First-principles data

Q: What does r²SCAN give for CaCrO4 in I41/amd (at 600 K)?
A: The a-axis lattice thermal conductivity is 2.2 W m-1 K-1, the κL,b is 2.2 W m-1 K-1 and the c-axis phonon thermal conductivity kph is 3.2 W m-1 K-1.

Task: estimate the r²SCAN result for CoSF in P2/m (at 600 K).
Answer: a-axis lattice thermal conductivity 3.6 W m-1 K-1, κL,b 6.1 W m-1 K-1 and c-axis phonon thermal conductivity kph 2.2 W m-1 K-1

Task: estimate the r²SCAN result for LiMgPdSn-type AlCoFeTi (at 300 K).
Answer: phonon thermal conductivity (κph) 72 W m-1 K-1, phonon thermal conductivity of the isotopically pure crystal 83 W m-1 K-1, lattice thermal conductivity at a grain size of 100 nm 40 W m-1 K-1, lattice thermal diffusivity (D_lat) 24 mm²/s, CV per unit volume 2.98 MJ/(m³ K) and anharmonic phonon linewidth as a percentage of phonon frequency (weighted by heat capacity) 0.16

Task: estimate the r2SCAN+rVV10 result for MnSbSe4 in C2/m (at 300 K) (remark: metallic, and in good metals electrons carry most of the heat; the lattice part leaves out scattering by electrons, so may be too high).
Answer: a-axis lattice thermal conductivity 1.5 W m-1 K-1, κL,b 11 W m-1 K-1 and c-axis phonon thermal conductivity kph 8.9 W m-1 K-1